Calculated properties

With GGA-PBEsol, we obtain for Mg2ZnCdS4 in Cm, #8 a polycrystalline shear wave velocity of 2.493 km/s and an elastic Debye temperature θD of 297.0 K.